Simulation summary

1. HfNbV2C4 (Cmmm): r2SCAN+SOC density of electronic states g(E) within roughly 0.2 eV on either side of the Fermi level 0.505 states/eV per atom
2. ordered W0.5Mo0.5Ru (Pmmm), on the lattice of WMoPt2: optB88-vdW density of electronic states g(E) within roughly 0.2 eV on either side of the Fermi level 1.269 states/eV per atom, average electron speed at the Fermi level 4.241 10⁵ m/s
3. Zr3Co (Cmcm), +1.5% shear strain between [010] and [001]: r2SCAN+SOC density of electronic states g(E) within roughly 0.2 eV on either side of the Fermi level 1.169 states/eV per atom
4. TaVCSe2 (P3m1): HISS density of electronic states g(E) within roughly 0.2 eV on either side of the Fermi level 0.209 states/eV per atom
5. HfZr3C2N2 (Cmmm): r2SCAN+SOC density of electronic states g(E) within roughly 0.2 eV on either side of the Fermi level 0.248 states/eV per atom
6. Pt2CuIn (I4/mmm): LAK density of electronic states g(E) within roughly 0.2 eV on either side of the Fermi level 0.271 states/eV per atom, average electron speed at the Fermi level 9.943 10⁵ m/s
7. HfGa2Al (I4/mmm), on the lattice of TaGa2Al: GGA-PBEsol density of electronic states g(E) within roughly 0.2 eV on either side of the Fermi level 0.272 states/eV per atom, average electron speed at the Fermi level 7.214 10⁵ m/s, free-carrier plasma energy averaged over all directions 5.223 eV, Drude ħω_p (ab-plane component) 5.297 eV, c-axis Drude plasma frequency 5.073 eV, orientation-averaged ρλ product 14.58 10⁻¹⁶ Ω m²
8. BaRh2Cu (R-3m): LDA density of electronic states g(E) within roughly 0.2 eV on either side of the Fermi level 1.068 states/eV per atom, average electron speed at the Fermi level 1.698 10⁵ m/s